Calculations on the recoil ejection of WCl from the surface of initially clean W(110) with 3.5 Cl atoms added per nm² (kick along the outward normal to the group WCl as a whole with ligands that it shared with its neighbours, which has 10 W-W and 2 Cl-W bonds to the surface and whose W lies 1.91 Å below the highest atom, 0.85 nm² cell at 0 K, one trajectory after a recoil of 12.74 eV) with r2SCAN molecular dynamics yield a rise of the WCl (at 159.84 fs) of 3.51 Å, a rise of the WCl (at 208.24 fs) of 4.04 Å and a rise of the WCl (at 261.83 fs) of 4.52 Å.